First-principles data

At the r2SCAN+rVV10 level, the band of the torsion of OH bonded to Mo (one mode per cell) at the reacting site after the step O-MoCl4* + H2O → O-MoCl3(OH)* + HCl (earlier: MoCl5 binds at O-H and loses Cl as HCl) on hydroxylated (101) face of α-cristobalite SiO2 with 4.9 OH nm⁻² present as single silanols (cell area 1.6 nm²) (remark: the product may have lower forms; less sure, as it couples to atoms that were held) shows a proportion of the band due to the named motion of 62 %.